1. isolated neutral Ti–Ti diatomic system, lowest state found, referenced to the free atoms: scalar-relativistic MP2 (remark: not checked against measurements) E_int at R = 0.25 Å 5775.3 eV, E_int at R = 0.3 Å 3765.5 eV, E_int at R = 0.35 Å 2532.1 eV, E_int at R = 0.4 Å 1759.6 eV, E_int at R = 0.45 Å 1267.4 eV, E_int at R = 0.5 Å 942.6 eV
2. an isolated pair of neutral Ru and Cd atoms, lowest electronic state found, relative to the separate atoms: scalar-relativistic ωB97M-V (remark: not checked against measurements) E_int at R = 2.4 Å -0.081 eV, E_int at R = 2.6 Å -0.348 eV
3. isolated neutral Nb–Tc diatomic system, lowest state found, referenced to the free atoms: scalar-relativistic PBE0 (remark: not checked against measurements) E_int at R = 0.3 Å 10516.3 eV, E_int at R = 0.35 Å 7149.0 eV, E_int at R = 0.4 Å 5074.4 eV, E_int at R = 0.45 Å 3556.1 eV, E_int at R = 0.5 Å 2558.9 eV, E_int at R = 0.6 Å 1438.2 eV
4. isolated neutral Ti–Mo diatomic system, lowest state found, referenced to the free atoms: scalar-relativistic PBE0 (remark: not checked against measurements) E_int at R = 0.25 Å 9593.2 eV, E_int at R = 0.3 Å 6384.4 eV, E_int at R = 0.35 Å 4298.9 eV, E_int at R = 0.4 Å 2978.4 eV, E_int at R = 0.45 Å 2139.2 eV, E_int at R = 0.5 Å 1572.4 eV
5. isolated neutral Be–Lu diatomic system, lowest state found, referenced to the free atoms: scalar-relativistic LDA (remark: not checked against measurements) E_int at R = 0.45 Å 623.3 eV, E_int at R = 0.5 Å 453.4 eV, E_int at R = 0.6 Å 255.0 eV, E_int at R = 0.7 Å 152.8 eV, E_int at R = 0.8 Å 94.33 eV, E_int at R = 0.9 Å 58.79 eV
6. isolated neutral Ne–Kr diatomic system, lowest state found, referenced to the free atoms: scalar-relativistic LDA (remark: the same calculation in r2SCAN missed its lab check on noble gases' repulsion below 80 eV) E_int at R = 1.6 Å 8.149 eV, E_int at R = 1.8 Å 3.923 eV, E_int at R = 2 Å 1.790 eV, E_int at R = 2.2 Å 0.765 eV, E_int at R = 2.4 Å 0.293 eV, E_int at R = 2.6 Å 0.088 eV
7. isolated neutral Kr–Te diatomic system, lowest state found, referenced to the free atoms: scalar-relativistic MP2 (remark: not checked against measurements) E_int at R = 2.6 Å 1.204 eV, E_int at R = 2.8 Å 0.704 eV, E_int at R = 3 Å 0.354 eV, E_int at R = 3.25 Å 0.134 eV, E_int at R = 3.5 Å 0.037 eV, E_int at R = 3.75 Å -0.004 eV
8. isolated neutral Ga–Ag diatomic system, lowest state found, referenced to the free atoms: scalar-relativistic CCSD(T) (remark: not checked against measurements) E_int at R = 1.3 Å 40.08 eV, E_int at R = 1.4 Å 24.75 eV, E_int at R = 1.5 Å 15.02 eV, E_int at R = 1.6 Å 8.790 eV, E_int at R = 1.8 Å 2.176 eV, E_int at R = 2 Å -0.568 eV
9. isolated neutral Mg–Ti diatomic system, lowest state found, referenced to the free atoms: scalar-relativistic r2SCAN (remark: not checked against measurements; r2SCAN's free Ti atom has a configuration that isn't the lowest in CCSD(T)) E_int at R = 1.4 Å 13.84 eV, E_int at R = 1.5 Å 9.965 eV, E_int at R = 1.6 Å 7.133 eV, E_int at R = 1.8 Å 3.679 eV, E_int at R = 2 Å 1.805 eV, E_int at R = 2.2 Å 0.629 eV
10. isolated neutral Cl–Nb diatomic system, lowest state found, referenced to the free atoms: scalar-relativistic CCSD(T) (remark: not checked against measurements) E_int at R = 0.35 Å 3490.9 eV, E_int at R = 0.4 Å 2479.7 eV, E_int at R = 0.45 Å 1761.8 eV, E_int at R = 0.5 Å 1286.3 eV, E_int at R = 0.6 Å 744.2 eV, E_int at R = 0.7 Å 461.8 eV
11. isolated neutral Cl–Se diatomic system, lowest state found, referenced to the free atoms: scalar-relativistic LDA (remark: not checked against measurements) E_int at R = 0.5 Å 1131.1 eV, E_int at R = 0.6 Å 621.2 eV, E_int at R = 0.7 Å 369.4 eV, E_int at R = 0.8 Å 235.0 eV, E_int at R = 0.9 Å 154.2 eV, E_int at R = 1 Å 101.3 eV
12. isolated neutral V–Re diatomic system, lowest state found, referenced to the free atoms: scalar-relativistic Hartree-Fock (remark: not checked against measurements) E_int at R = 0.7 Å 670.9 eV, E_int at R = 0.8 Å 379.3 eV, E_int at R = 0.9 Å 219.8 eV
13. isolated neutral S–As diatomic system, lowest state found, referenced to the free atoms: scalar-relativistic Hartree-Fock (remark: not checked against measurements) E_int at R = 0.5 Å 1059.4 eV, E_int at R = 0.6 Å 584.9 eV, E_int at R = 0.7 Å 338.5 eV, E_int at R = 0.8 Å 210.1 eV, E_int at R = 0.9 Å 137.0 eV, E_int at R = 1 Å 91.36 eV
14. isolated neutral Cl–Te diatomic system, lowest state found, referenced to the free atoms: scalar-relativistic ωB97M-V (remark: not checked against measurements) E_int at R = 0.25 Å 9224.7 eV, E_int at R = 0.3 Å 6155.8 eV, E_int at R = 0.35 Å 4169.9 eV, E_int at R = 0.4 Å 2928.7 eV, E_int at R = 0.45 Å 2129.9 eV, E_int at R = 0.5 Å 1596.8 eV
15. isolated neutral Zn–Sb diatomic system, lowest state found, referenced to the free atoms: scalar-relativistic PBE0 (remark: not checked against measurements) E_int at R = 0.7 Å 716.5 eV, E_int at R = 0.8 Å 441.4 eV, E_int at R = 0.9 Å 273.6 eV, E_int at R = 1 Å 168.4 eV, E_int at R = 1.1 Å 105.0 eV, E_int at R = 1.2 Å 66.76 eV
16. an isolated pair of neutral Sb and Au atoms, lowest electronic state found, relative to the separate atoms: scalar-relativistic LDA (remark: not checked against measurements) E_int at R = 1.5 Å 33.32 eV, E_int at R = 1.6 Å 19.87 eV, E_int at R = 1.8 Å 5.477 eV, E_int at R = 2 Å -0.449 eV, E_int at R = 2.2 Å -2.663 eV, E_int at R = 2.4 Å -3.249 eV